crystal; case; method; remark; A_iso(⁶⁷Zn) [MHz]; principal value of A(⁶⁷Zn) with the smallest magnitude [MHz]; intermediate-magnitude principal value of the ⁶⁷Zn hyperfine tensor [MHz]; ⁶⁷Zn hyperfine tensor eigenvalue of greatest magnitude [MHz]
amorphous InGaZnO₄ (a-InGaZnO₄); "Zn atom (neighbours O at 1.92 and 2.00 Å; nearest metal Zn at 2.74 Å; 1.84 Å from the defect) with the most spin in its sphere at an O vacancy (charge +1; the missing O was bonded to 1 Ga and 2 Zn; nearest metals Zn at 1.8 Å, Zn at 2.6 Å, Ga at 3.5 Å, Zn at 3.6 Å and Zn at 3.6 Å)"; LAK on r2SCAN geometries; "not checked against measurements; a learned potential made the glass; it may ionize in a larger cell; the isotropic part lacks core polarization; this form is never the stable one in HSE06"; 721; 712; 712; 739